First-principles data

* tetragonal SnCdO<sub>2</sub> in I-42d: r²SCAN minimum optical phonon frequency ω<sub>min</sub> at the Γ point (imaginary modes negative) -221.7 cm^-1
* cubic IrCaNaH<sub>6</sub> in F-43m: HSE06 minimum optical phonon frequency ω<sub>min</sub> at the Γ point (imaginary modes negative) 160.1 cm^-1
* monoclinic RaS<sub>2</sub> in C2/c, under biaxial strain of -0.8% in the (001) plane: HSE06 minimum optical phonon frequency ω<sub>min</sub> at the Γ point (imaginary modes negative) 50.21 cm^-1
* rhombohedral ThNF (thorium nitride fluoride) in R-3m, under biaxial strain of +1.5% in the (0001) plane: SevenNet-0 (machine-learned potential) minimum optical phonon frequency ω<sub>min</sub> at the Γ point (imaginary modes negative) 79.78 cm^-1
* 2H-tungsten disulphide, +2.25% shear, axes [0001] and [1-100]: r2SCAN+D3(BJ) minimum optical phonon frequency ω<sub>min</sub> at the Γ point (imaginary modes negative) 24.42 cm^-1
* Zr3N4 in R-3m, +1.6% biaxial strain in the (0001) plane: GGA-PBEsol minimum optical phonon frequency ω<sub>min</sub> at the Γ point (imaginary modes negative) 79.81 cm^-1
* ZrAgGa in I4mm: GGA-PBEsol minimum optical phonon frequency ω<sub>min</sub> at the Γ point (imaginary modes negative) 110.8 cm^-1, phonon resistivity ρ<sub>ph</sub> perpendicular to c at T = 300 K 13.76 micro-ohm cm, phonon-limited electrical resistivity ρ<sub>c</sub> at 300 K 21.29 micro-ohm cm, electron-phonon interaction constant lambda 0.235, electron mean free path λ (300 K) 11.09 nm
* orthorhombic Ta<sub>2</sub>ZrC in Cmmm, under biaxial strain of +2% in the (001) plane: optPBE-vdW minimum optical phonon frequency ω<sub>min</sub> at the Γ point (imaginary modes negative) 106.8 cm^-1
* rhombohedral AlNiPSe in R3m: HSE06 (remark: doubtful: it relaxed to a cell whose proportions differ from the given one's by over 8%) minimum optical phonon frequency ω<sub>min</sub> at the Γ point (imaginary modes negative) 61.48 cm^-1
* monoclinic Co<sub>2</sub>B (dicobalt boride) in C2/m: SevenNet-0 (machine-learned potential) minimum optical phonon frequency ω<sub>min</sub> at the Γ point (imaginary modes negative) 203.3 cm^-1
* HfZrMoRh in P4mm, at 9 GPa: PET-OMat-S (machine-learned potential) minimum optical phonon frequency ω<sub>min</sub> at the Γ point (imaginary modes negative) 99.35 cm^-1
* SnSiP2 in I-42d: PET-OMAD-S (machine-learned potential) minimum optical phonon frequency ω<sub>min</sub> at the Γ point (imaginary modes negative) 55.43 cm^-1